* Si0.5Ge0.5(100)-(2×1):H with one H per dimer atom, B atom (bonded to 4 H, and to Si of the surface) of intact adsorbed BH3, coverage 0.82 per nm²: HSE06 ΔSCF on r²SCAN+rVV10 geometries (remark: its lab check passed, but had no case like this; one random arrangement of the alloy) B 1s binding energy (referenced to the vacuum level of the adsorbate-free surface, calibrated to one measured line) 192.80 eV
* HfO2(001) (monoclinic, clean surface), B atom (in BF2; bonded to 2 F, and to 2 O of the surface) of reacted BF3 (split into BF2 (on Hf and O) and F (on Hf)), coverage 0.95 per nm²: HSE06 ΔSCF on r²SCAN+rVV10 geometries (remark: its lab check passed, but had no case like this; the surface is metastable, as it has a lower form; other products may be lower) B 1s binding energy (referenced to the vacuum level of the adsorbate-free surface, calibrated to one measured line) 199.13 eV